Relaxed structures from a DFT study of S on Sb's site in Al8SbAs7 (F-43m)

They can include metastable forms and reference structures, such as a clean host or a free molecule. Learned potentials proposed many of the starting structures, and made any amorphous part.

A periodic cell (Al32As28SSb3, charge +1), relaxed in r2SCAN:
64
Lattice="0 11.485 0 -11.485 0 0 0 0 11.485" pbc="T T T"
As -2.83 2.825 0.015
As -8.664 8.66 0.014
S -0.009 11.48 0.005
Al -10.071 1.42 1.411
Al -4.322 1.43 1.431
Al -1.435 4.314 1.43
Al -10.059 7.168 1.43
Al -7.175 10.054 1.43
Al -1.424 10.066 1.417
Al -7.263 4.227 1.496
Al -4.236 7.254 1.494
As -2.836 0.015 2.83
As -0.02 2.826 2.827
As -11.474 8.654 2.828
As -8.663 11.471 2.825
As -5.742 2.869 2.866
As -8.622 5.747 2.867
As -2.873 5.738 2.866
As -5.752 8.616 2.868
Al -7.262 1.494 4.224
Al -9.996 4.227 4.225
Al -1.501 7.254 4.229
Al -4.237 9.989 4.231
Al -1.436 1.428 4.316
Al -4.316 4.311 4.311
Al -7.18 7.172 4.311
Al -10.06 10.054 4.314
Sb -5.75 0.003 5.743
As -0.002 0.001 5.742
As -8.617 2.873 5.741
As -2.872 2.868 5.737
As -5.745 5.744 5.739
Sb -0.004 5.741 5.743
As -8.623 8.618 5.736
As -2.873 8.616 5.746
Al -10.054 1.434 7.165
Al -7.174 4.314 7.17
Al -4.316 7.172 7.173
Al -1.436 10.053 7.168
Al -4.228 1.492 7.257
Al -1.501 4.226 7.258
Al -9.996 7.26 7.257
Al -7.263 9.988 7.257
As -5.744 2.872 8.612
As -8.617 5.743 8.612
As -2.872 5.746 8.616
As -5.742 8.617 8.615
As -8.657 0.018 8.652
As -11.471 2.831 8.652
As -0.02 8.658 8.657
As -2.83 11.47 8.659
Al -7.169 1.434 10.049
Al -4.228 4.226 9.993
Al -10.056 4.32 10.049
Al -7.263 7.26 9.99
Al -1.413 1.414 10.07
Al -1.436 7.167 10.053
Al -10.074 10.074 10.067
Al -4.322 10.053 10.053
As -5.748 0.001 11.482
As -8.657 2.832 11.464
Sb -5.75 5.741 11.481
As -0.004 5.743 11.483
As -2.835 8.654 11.468

A periodic cell (Al32As28SSb3, charge -1), relaxed in r2SCAN:
64
Lattice="0 11.485 0 -11.485 0 0 0 0 11.485" pbc="T T T"
Sb -5.817 5.67 0.087
Al -1.411 10.075 1.347
Al -4.286 1.43 1.432
Al -1.459 4.314 1.42
Al -10.059 7.205 1.432
Al -7.176 10.03 1.42
Al -4.261 7.228 1.483
Al -7.39 4.099 1.623
Al -9.392 2.098 2.09
As -0.011 8.672 2.815
As -2.816 11.477 2.811
As -5.663 2.859 2.879
As -0.095 2.879 2.851
As -8.631 5.827 2.878
As -2.869 5.755 2.862
As -5.734 8.622 2.861
As -8.61 11.395 2.851
Al -7.325 1.578 4.156
Al -9.913 4.165 4.155
Al -1.48 7.247 4.233
Al -4.24 10.01 4.232
Al -1.444 1.434 4.304
Al -4.285 4.309 4.313
Al -7.181 7.205 4.311
Al -10.054 10.045 4.304
As -11.481 0.008 5.736
Sb -5.772 0.047 5.709
As -2.865 2.868 5.75
Sb -11.442 5.716 5.71
As -5.748 5.742 5.736
As -8.622 8.623 5.75
As -2.873 8.616 5.736
As -8.605 2.885 5.8
Al -10.046 1.443 7.19
Al -4.24 1.487 7.245
Al -1.488 4.242 7.244
Al -7.174 4.314 7.205
Al -10.003 7.249 7.245
Al -4.319 7.171 7.172
Al -7.248 10.002 7.243
Al -1.439 10.051 7.163
As -5.734 2.867 8.62
As -2.886 5.737 8.62
As -8.621 5.756 8.618
As -5.754 8.602 8.619
As -0.022 8.644 8.636
As -2.846 11.467 8.636
As -0.013 2.828 8.65
As -8.663 11.474 8.652
Al -7.18 1.421 10.031
Al -4.259 4.237 10.024
Al -10.067 4.311 10.03
Al -7.251 7.228 10.024
Al -1.447 7.169 10.043
Al -4.322 10.041 10.042
Al -1.399 1.354 10.074
Al -10.138 10.091 10.076
As -8.656 2.834 11.363
S -0.091 11.401 11.398
As -2.822 2.817 11.469
As -0.004 5.749 11.48
As -2.862 8.629 11.464
As -8.671 8.667 11.467
As -5.741 11.483 11.48

A periodic cell (Al64As56SSb7, charge +1), relaxed in r2SCAN:
128
Lattice="-11.485 0 11.485 0 11.485 11.485 -11.485 11.485 0" pbc="T T T"
S 0.002 -0.001 -0.002
As -2.831 2.831 0.013
As -8.654 8.653 0.013
As -2.831 0.011 2.832
As -0.012 2.831 2.831
As -11.474 8.654 2.831
As -8.654 11.472 2.831
As -5.736 2.87 2.871
As -8.614 5.748 2.872
As -2.873 5.737 2.873
As -5.748 8.612 2.873
Al -4.311 4.309 4.312
Al -7.174 7.173 4.312
Al -10.053 10.052 4.317
Al -12.917 12.916 4.317
As -8.613 2.871 5.748
As -2.871 2.87 5.737
As -5.742 5.741 5.743
As -14.351 8.619 5.749
As -8.614 8.613 5.736
As -2.873 8.612 5.748
As -11.485 11.484 5.739
As -8.619 14.351 5.749
Al -7.174 4.31 7.174
Al -9.995 7.237 7.238
Al -4.311 7.173 7.174
Al -7.238 9.993 7.238
Al -12.913 10.057 7.18
Al -10.057 12.912 7.179
Al -15.732 12.975 7.238
Al -12.977 15.731 7.238
As -5.748 2.871 8.614
As -14.35 5.748 8.62
As -8.613 5.737 8.613
As -2.871 5.749 8.614
As -17.222 8.62 8.619
As -11.489 8.614 8.615
As -5.736 8.613 8.614
As -14.355 11.481 8.615
As -8.615 11.489 8.615
As -11.481 14.355 8.615
As -5.749 14.35 8.619
As -8.62 17.221 8.62
As -8.655 0.013 8.655
As -11.473 2.829 8.656
As -0.013 8.654 8.654
As -2.831 11.472 8.654
Al -7.237 7.237 9.995
Al -9.993 9.992 9.993
Al -12.977 12.976 9.994
Al -15.732 15.732 9.994
Al -10.052 4.317 10.052
Al -12.913 7.178 10.058
Al -15.791 10.057 10.058
Al -4.317 10.052 10.053
Al -18.653 12.918 10.053
Al -7.179 12.912 10.058
Al -10.057 15.791 10.057
Al -12.918 18.653 10.053
As -8.656 2.829 11.473
As -11.485 5.737 11.485
As -14.355 8.614 11.481
As -8.615 8.614 11.489
As -2.83 8.654 11.474
As -17.231 11.485 11.485
Sb -11.485 11.484 11.485
As -5.739 11.484 11.485
As -14.356 14.355 11.489
As -8.615 14.355 11.481
Sb -17.228 17.227 11.493
As -11.485 17.23 11.485
Al -12.918 4.318 12.918
Al -10.057 7.179 12.913
Al -18.652 10.052 12.918
Al -7.179 10.057 12.913
Al -21.551 12.904 12.906
Al -15.791 12.913 12.913
Al -4.317 12.916 12.918
Al -12.913 15.79 12.913
Al -10.053 18.652 12.918
Al -12.905 21.551 12.905
Al -15.732 7.237 12.975
Al -12.978 9.993 12.978
Al -9.993 12.976 12.977
Al -18.739 15.716 12.986
Al -7.238 15.731 12.977
Al -15.718 18.738 12.986
As -8.619 5.748 14.351
As -11.481 8.615 14.355
As -5.749 8.619 14.351
As -14.355 11.489 14.356
As -8.615 11.48 14.356
As -17.222 14.351 14.351
As -11.489 14.355 14.356
As -14.351 17.222 14.351
Al -12.975 7.237 15.732
Al -15.732 9.994 15.732
Al -18.738 12.986 15.717
Al -7.237 12.975 15.732
Al -21.469 15.717 15.717
Al -9.994 15.732 15.732
Al -12.985 18.738 15.718
Al -15.717 21.469 15.717
Al -10.057 10.057 15.792
Al -12.913 12.913 15.792
Al -15.797 15.797 15.797
Al -18.659 18.658 15.797
As -8.619 8.619 17.222
Sb -17.228 11.492 17.228
As -11.485 11.485 17.232
As -14.351 14.351 17.222
Sb -22.963 17.226 17.229
As -17.227 17.228 17.228
Sb -11.493 17.226 17.228
Sb -17.228 22.963 17.228
Al -12.918 10.052 18.652
Al -10.052 12.918 18.652
Al -15.717 12.985 18.738
Al -12.986 15.716 18.74
Al -18.658 15.797 18.658
Al -21.47 18.738 18.738
Al -15.797 18.658 18.659
Al -18.739 21.47 18.739
Al -15.717 15.717 21.469
Al -18.738 18.738 21.47
Al -21.549 21.548 21.549
Al -12.905 12.904 21.552
Sb -17.228 17.226 22.963

A periodic cell (Al32As28SSb3, charge +1), relaxed in HSE06:
64
Lattice="0 11.485 0 -11.485 0 0 0 0 11.485" pbc="T T T"
As -2.833 2.829 0.015
Sb -5.746 5.743 -0.001
As -8.66 8.655 0.015
S -0.008 11.483 -0.001
Al -10.07 1.418 1.417
Al -4.32 1.429 1.431
Al -1.436 4.315 1.431
Al -10.061 7.169 1.431
Al -7.175 10.054 1.429
Al -1.424 10.065 1.418
Al -7.261 4.229 1.495
Al -4.236 7.254 1.497
As -2.835 0.015 2.83
As -0.019 2.829 2.827
As -11.474 8.655 2.83
As -8.66 11.469 2.829
As -5.741 2.868 2.865
As -8.622 5.749 2.865
As -2.873 5.736 2.868
As -5.754 8.617 2.866
Al -7.259 1.495 4.228
Al -9.995 4.23 4.227
Al -1.503 7.254 4.23
Al -4.236 9.986 4.23
Al -1.436 1.43 4.314
Al -4.318 4.31 4.312
Al -7.179 7.171 4.311
Al -10.06 10.053 4.316
Sb -5.745 0 5.742
As -0.004 0.001 5.741
As -8.618 2.872 5.744
As -2.871 2.868 5.734
As -5.745 5.745 5.739
Sb -0.005 5.742 5.742
As -8.621 8.618 5.734
As -2.873 8.617 5.748
Al -10.056 1.433 7.166
Al -7.174 4.314 7.17
Al -4.317 7.171 7.173
Al -1.435 10.053 7.169
Al -4.232 1.495 7.255
Al -1.502 4.227 7.256
Al -9.995 7.257 7.253
Al -7.262 9.989 7.255
As -5.75 2.871 8.613
As -8.618 5.741 8.612
As -2.871 5.749 8.616
As -5.741 8.618 8.615
As -8.658 0.018 8.653
As -11.471 2.831 8.653
As -0.02 8.656 8.656
As -2.834 11.468 8.654
Al -4.232 4.229 9.989
Al -10.055 4.318 10.05
Al -7.259 7.256 9.989
Al -7.172 1.433 10.052
Al -1.423 1.419 10.064
Al -1.436 7.169 10.055
Al -10.07 10.067 10.065
Al -4.321 10.053 10.054
As -5.746 0.001 11.483
As -8.659 2.831 11.466
As -0.003 5.742 11.482
As -2.835 8.655 11.468

A periodic cell (Al32As28SSb3, net moment 1 μB), relaxed in HSE06:
64
Lattice="0 11.485 0 -11.485 0 0 0 0 11.485" pbc="T T T"
S -11.484 0.006 0.006
As -5.741 0.006 0.006
As -2.829 2.837 0.019
As -11.483 5.748 0.006
Sb -5.741 5.748 0.003
As -8.652 8.66 0.019
Al -10.056 1.434 1.433
Al -4.309 1.441 1.444
Al -1.438 4.31 1.445
Al -10.048 7.18 1.444
Al -7.179 10.051 1.445
Al -1.423 10.066 1.43
Al -7.264 4.225 1.508
Al -4.224 7.266 1.509
As -2.828 0.023 2.835
As -0.012 2.837 2.836
As -11.467 8.661 2.835
As -8.652 11.477 2.836
As -5.731 2.875 2.871
As -2.866 5.742 2.873
As -8.614 5.758 2.872
As -5.747 8.624 2.874
Al -7.262 1.508 4.225
Al -9.982 4.227 4.225
Al -1.501 7.265 4.232
Al -4.224 9.988 4.232
Al -1.438 1.441 4.316
Al -4.306 4.309 4.313
Al -7.18 7.184 4.313
Al -10.048 10.051 4.315
As -11.483 0.006 5.747
Sb -5.742 0.009 5.748
As -8.611 2.878 5.749
As -2.865 2.875 5.739
Sb -11.48 5.747 5.748
As -5.738 5.751 5.745
As -8.614 8.625 5.739
As -2.866 8.624 5.754
Al -10.045 1.444 7.178
Al -7.176 4.314 7.182
Al -4.306 7.184 7.187
Al -1.438 10.051 7.186
Al -4.218 1.507 7.269
Al -1.501 4.226 7.271
Al -9.982 7.271 7.269
Al -7.263 9.988 7.271
As -5.742 2.879 8.618
As -8.61 5.747 8.618
As -2.865 5.758 8.622
As -5.731 8.624 8.622
As -8.65 0.029 8.657
As -11.46 2.839 8.658
As -0.012 8.661 8.66
As -2.829 11.477 8.66
Al -4.218 4.228 9.989
Al -7.262 7.272 9.989
Al -7.172 1.445 10.052
Al -1.427 1.436 10.061
Al -10.044 4.317 10.053
Al -1.437 7.181 10.056
Al -10.053 10.062 10.061
Al -4.308 10.052 10.056
As -8.651 2.838 11.468
As -2.828 8.662 11.474

A periodic cell (Al32As28SSb3, charge -1), relaxed in HSE06:
64
Lattice="0 11.485 0 -11.485 0 0 0 0 11.485" pbc="T T T"
As -5.741 0.006 -0.001
Sb -5.824 5.668 0.085
Al -1.411 10.082 1.33
Al -4.28 1.431 1.435
Al -1.464 4.32 1.419
Al -10.058 7.207 1.436
Al -7.168 10.025 1.419
Al -4.262 7.227 1.477
Al -7.393 4.095 1.62
Al -9.393 2.096 2.089
As -0.1 2.882 2.848
As -0.014 8.683 2.804
As -8.608 11.388 2.847
As -2.808 11.477 2.809
As -5.665 2.859 2.879
As -8.629 5.824 2.88
As -2.87 5.761 2.864
As -5.729 8.617 2.864
Al -7.324 1.57 4.153
Al -9.918 4.165 4.154
Al -1.478 7.256 4.229
Al -4.235 10.01 4.23
Al -1.444 1.436 4.305
Al -4.28 4.308 4.311
Al -7.181 7.208 4.312
Al -10.056 10.045 4.303
As -11.478 0.011 5.739
Sb -5.771 0.047 5.713
Sb -11.442 5.721 5.713
As -5.749 5.739 5.732
As -2.877 8.612 5.737
As -8.6 2.887 5.793
As -2.864 2.868 5.751
As -8.622 8.627 5.75
Al -10.044 1.448 7.19
Al -4.238 1.487 7.248
Al -7.174 4.316 7.207
Al -4.321 7.168 7.173
Al -10 7.252 7.249
Al -1.44 10.049 7.159
Al -1.485 4.234 7.251
Al -7.254 10.003 7.252
As -5.731 2.872 8.62
As -2.885 5.736 8.617
As -8.618 5.759 8.622
As -5.751 8.605 8.618
As -0.031 8.637 8.632
As -2.852 11.459 8.632
As -0.015 2.815 8.662
As -8.673 11.478 8.659
Al -7.177 1.422 10.026
Al -4.253 4.238 10.026
Al -10.068 4.311 10.027
Al -7.252 7.239 10.025
Al -1.449 7.164 10.045
Al -4.323 10.042 10.047
Al -1.404 1.336 10.078
Al -10.149 10.085 10.074
As -8.658 2.831 11.357
S -0.075 11.409 11.404
As -2.816 2.814 11.469
As 0 5.749 11.484
As -2.863 8.624 11.462
As -8.677 8.673 11.471

A periodic cell (Al32As28SSb3, charge +1), relaxed in DD-RSH-CAM:
64
Lattice="0 11.485 0 -11.485 0 0 0 0 11.485" pbc="T T T"
As -2.831 2.828 0.015
As -8.662 8.657 0.015
S -0.008 11.483 -0.001
Al -10.074 1.414 1.413
Al -4.32 1.429 1.431
Al -1.436 4.315 1.431
Al -10.061 7.169 1.431
Al -7.175 10.054 1.429
Al -1.42 10.069 1.415
Al -7.262 4.228 1.495
Al -4.235 7.255 1.497
As -2.833 0.015 2.828
As -0.019 2.828 2.825
As -11.474 8.657 2.828
As -8.661 11.469 2.827
As -5.741 2.868 2.865
As -8.622 5.749 2.865
As -2.873 5.736 2.868
As -5.754 8.617 2.866
Al -7.26 1.494 4.227
Al -9.996 4.229 4.226
Al -1.502 7.255 4.229
Al -4.236 9.987 4.229
Al -1.436 1.43 4.314
Al -4.318 4.31 4.312
Al -7.179 7.171 4.311
Al -10.06 10.053 4.316
Sb -5.745 0 5.742
As -0.004 0.001 5.741
As -8.618 2.872 5.743
As -2.871 2.868 5.734
As -5.745 5.745 5.739
Sb -0.005 5.742 5.742
As -8.621 8.618 5.734
As -2.873 8.617 5.748
Al -10.056 1.433 7.166
Al -7.175 4.314 7.17
Al -4.317 7.171 7.173
Al -1.435 10.053 7.17
Al -4.231 1.495 7.256
Al -1.501 4.226 7.257
Al -9.996 7.258 7.255
Al -7.263 9.989 7.256
As -5.749 2.871 8.613
As -8.618 5.742 8.611
As -2.87 5.749 8.616
As -5.741 8.618 8.615
As -8.66 0.018 8.654
As -11.471 2.83 8.654
As -0.02 8.658 8.657
As -2.832 11.468 8.656
Al -4.231 4.228 9.989
Al -10.055 4.317 10.05
Al -7.26 7.258 9.989
Al -7.172 1.433 10.052
Al -1.418 1.414 10.069
Al -1.436 7.169 10.055
Al -10.074 10.072 10.07
Al -4.321 10.053 10.054
As -5.746 0.001 11.483
As -8.66 2.83 11.466
Sb -5.746 5.743 11.484
As -0.003 5.741 11.482
As -2.833 8.656 11.468

A periodic cell (Al32As28SSb3, net moment 1 μB), relaxed in DD-RSH-CAM:
64
Lattice="0 11.485 0 -11.485 0 0 0 0 11.485" pbc="T T T"
As -5.743 0.004 0.006
S 0.001 0.004 0.008
As -2.827 2.834 0.017
As 0.001 5.745 0.006
Sb -5.738 5.752 0.001
As -8.655 8.662 0.017
Al -10.065 1.424 1.425
Al -4.311 1.439 1.443
Al -1.44 4.309 1.447
Al -10.05 7.178 1.443
Al -7.18 10.05 1.446
Al -1.417 10.073 1.425
Al -7.258 4.231 1.502
Al -4.227 7.263 1.506
As -2.829 0.022 2.835
As -0.011 2.832 2.833
As -11.468 8.661 2.835
As -8.657 11.478 2.834
As -5.733 2.876 2.871
As -2.866 5.744 2.875
As -8.613 5.756 2.871
As -5.745 8.624 2.875
Al -7.261 1.502 4.223
Al -9.987 4.228 4.223
Al -1.497 7.262 4.236
Al -4.228 9.993 4.236
Al -1.438 1.44 4.319
Al -4.307 4.31 4.314
Al -7.18 7.183 4.314
Al -10.05 10.051 4.318
Sb -5.739 0.014 5.747
As -8.61 2.88 5.745
As -2.866 2.877 5.74
Sb -11.477 5.75 5.747
As -5.74 5.751 5.747
As -8.613 8.624 5.74
As -0.001 0.003 5.75
As -2.867 8.623 5.753
Al -10.046 1.443 7.175
Al -7.176 4.313 7.184
Al -4.307 7.183 7.187
Al -1.44 10.049 7.188
Al -4.22 1.504 7.267
Al -1.495 4.231 7.265
Al -9.986 7.269 7.267
Al -7.258 9.995 7.264
As -5.739 2.881 8.618
As -8.608 5.75 8.618
As -2.863 5.757 8.62
As -5.732 8.626 8.62
As -8.649 0.027 8.655
As -11.462 2.839 8.655
As -0.01 8.662 8.662
As -2.827 11.479 8.662
Al -4.218 4.232 9.995
Al -7.258 7.271 9.994
Al -7.171 1.446 10.053
Al -1.416 1.428 10.069
Al -10.043 4.318 10.052
Al -1.437 7.179 10.057
Al -10.061 10.072 10.069
Al -4.309 10.052 10.056
As -8.65 2.839 11.473
As -2.827 8.662 11.476

A periodic cell (Al32As28SSb3, charge -1), relaxed in DD-RSH-CAM:
64
Lattice="0 11.485 0 -11.485 0 0 0 0 11.485" pbc="T T T"
As -5.74 0.006 -0.001
Sb -5.824 5.668 0.085
Al -1.406 10.087 1.324
Al -4.28 1.431 1.434
Al -1.466 4.321 1.418
Al -10.059 7.207 1.435
Al -7.168 10.024 1.418
Al -4.261 7.228 1.476
Al -7.394 4.095 1.616
Al -9.399 2.09 2.084
As -0.102 2.881 2.846
As -0.014 8.685 2.801
As -8.609 11.386 2.845
As -2.806 11.477 2.806
As -5.667 2.858 2.878
As -8.629 5.821 2.879
As -2.87 5.761 2.863
As -5.729 8.617 2.864
Al -7.323 1.566 4.153
Al -9.922 4.166 4.155
Al -1.478 7.258 4.228
Al -4.233 10.01 4.228
Al -1.444 1.434 4.305
Al -4.281 4.307 4.31
Al -7.181 7.207 4.312
Al -10.057 10.045 4.304
As -11.478 0.011 5.74
Sb -5.77 0.046 5.714
Sb -11.443 5.722 5.714
As -5.749 5.739 5.732
As -8.622 8.627 5.75
As -2.877 8.612 5.736
As -8.6 2.887 5.789
As -2.864 2.868 5.75
Al -10.044 1.448 7.19
Al -4.237 1.487 7.25
Al -7.175 4.315 7.207
Al -4.32 7.169 7.173
Al -1.441 10.048 7.16
Al -1.485 4.233 7.253
Al -10 7.254 7.251
Al -7.256 10.003 7.253
As -5.731 2.873 8.621
As -2.885 5.735 8.617
As -8.617 5.758 8.623
As -5.751 8.606 8.618
As -0.03 8.639 8.634
As -2.85 11.46 8.634
As -0.015 2.812 8.664
As -8.676 11.478 8.661
Al -7.177 1.421 10.025
Al -4.252 4.236 10.026
Al -10.069 4.312 10.026
Al -7.254 7.24 10.026
Al -1.45 7.165 10.045
Al -4.323 10.041 10.047
Al -1.398 1.33 10.084
Al -10.155 10.091 10.08
As -8.66 2.828 11.356
S -0.065 11.419 11.414
As -2.813 2.811 11.468
As 0 5.75 11.483
As -2.862 8.626 11.463
As -8.68 8.675 11.47
